Simulation summary

[Ru(S2O3)(H2O)5]⁺ in aqueous solution, octahedral, doublet, ligand bound by 1 S; ligand, in any protonation state: thiosulfate by B3LYP-D4/C-PCM with 12 explicit outer waters → average Ru–S(ligand) bond length 2.272 Å, mean Ru–O(water) bond distance 2.104 Å, number of hydrogen bonds donated to outer-sphere water molecules 8, number of hydrogen bonds donated to the solute by outer-shell water molecules 5